DFT results

Compound & Symmetry & System & Functional & Remark & Log10 of the solubility in Cl atoms per host atom (100 °C) & Log10 of the solubility in Cl atoms per host atom (400 °C) & Log10 of the solubility in Cl atoms per host atom (800 °C) \\
\hline
Ti$_{2}$CN & No. 141 & chlorine interstitial (Cl$_{\mathrm{i}}$), Cl takes a site of C and pushes that atom out, under 1 bar each of HCl and H2, if no compound forms & r²SCAN & not checked against measurements; the lowest interstitial has a host atom off its site, which may take a high barrier to reach; in the undisturbed crystal it would dissolve less, bind to vacancies much more strongly and perhaps move faster; the small cell strains the interstitial, raising its energy & -108.0 & -62.1 & -40.7 \\
VN & P-6m2 & interstitial Cl, Cl takes a site of N and pushes that atom out, under 1 bar of Cl2, if no compound forms & r²SCAN & not checked against measurements; the lowest interstitial has a host atom off its site, which may take a high barrier to reach; in the undisturbed crystal it would dissolve less, bind to vacancies much more strongly and perhaps move faster; the small cell strains the interstitial, raising its energy & -121.4 & -69.4 & -45.3 \\
Nb & No. 229 & bound vacancy–chlorine pair, vacancies in equilibrium, under 1 bar of Cl2, if no compound forms & PBEsol on rescaled r2SCAN geometries & not checked against measurements & -15.9 & -10.3 & -7.7 \\
NbB2 & P6/mmm & interstitial Cl, under 1 bar each of HCl and H2, if no compound forms & r²SCAN & not checked against measurements; the real crystal is probably full of vacancies, unlike this ideal one; the small cell strains the interstitial, raising its energy & -171.4 & -97.5 & -63.1 \\
MoP & No. 187 & chlorine interstitial (Cl$_{\mathrm{i}}$), under 1 bar each of HCl and H2, if no compound forms & r²SCAN & not checked against measurements & -105.9 & -61.3 & -40.5 \\
Ni$_{3}$Si & No. 221 & chlorine interstitial (Cl$_{\mathrm{i}}$), under 1 bar each of HCl and H2, if no compound forms & RPBE on rescaled r2SCAN geometries & not checked against measurements; the small cell strains the interstitial, raising its energy & -100.1 & -57.4 & -37.5 \\
Ti$_{2}$AlN & No. 194 & chlorine interstitial (Cl$_{\mathrm{i}}$), under 1 bar of Cl2, if no compound forms & r²SCAN & not checked against measurements & -32.0 & -20.1 & -14.6 \\